First-principles data

crystal; symmetry; system; functional; r_min(Cl–Ge), charge state q = +1 [Å]; Δr(Cl) from the lattice site, q = +1 [Å]; r_min(Cl–Ge), charge state q = -1 [Å]; Δr(Cl) from the lattice site, q = -1 [Å]
ordered GeSe₀.₇₅S₀.₂₅; P1̄, #2; Cl substitutional on Se, chemically ordered alloy, 2i site, 3 Ge neighbors, mean bond length 2.56 Å; hybrid DFT (HSE06); 2.50; 0.21; 2.37; 0.25